Formula	Symmetry	Case	Method	Remark	Result
KSc₂F₇	Cmmm	Ti replacing Sc (TiSc), with 25% titanium	DFT-HSE06	-	cell parameter a 6.537 angstrom; unit cell dimension b 10.59 angstrom; c-axis lattice parameter 4.044 angstrom; ⟨d_NN⟩ (dopant site, 7-fold coordination) 2.044 angstrom; relative change in volume per atom -1.633 %
Fe₃Co₃Ni₄	P3m1	Zn replacing Co (ZnCo) (next to 6 Co, 3 Fe and 3 Ni), with 16.7% zinc	DFT-r2SCAN	-	cell parameter a 2.493 angstrom; c-axis lattice parameter 20.57 angstrom; ⟨d_NN⟩ (dopant site, 12-fold coordination) 2.543 angstrom; relative change in volume per atom 1.227 %
BaHfV2O8	P-3m1	N substituting for O (3-fold site), 4.17% N	DFT-PBEsol	-	cell parameter a 5.616 angstrom; c-axis lattice parameter 7.233 angstrom; average distance from the dopant site to its nearest neighbor 1.767 angstrom; relative change in volume per atom 0.742 %
LaRh₄Hg	F4̄3m	-	DFT-r2SCAN	-	mean nearest-neighbour distance 2.810 angstrom; cell parameter a 7.544 angstrom; average distance from Rh to its 6 nearest neighbors 2.667 angstrom
Ba₃Fe₂O₈	R3̄m	-	MS-B86bl	-	net spin moment 0.46 Bohr magnetons per atom
Zr10MnSb5	C2	neutral Zr vacancy (15-fold site), 32-atom cell, from the pure elements	r²SCAN+rVV10	doubtful: it includes the strain energy of another functional's geometry	E_form 2.44 eV
BaAs₂Te₂Se₆	P1̄	(110)-oriented surface, 13.0 Å thick film	HSEsol	-	computed electronic band gap 1.47 eV
Ta3B4	Immm	Mo substituting for Ta (12-fold site), 1 in 15	DFT-r2SCAN	-	substitution energy E_sub 1.32 eV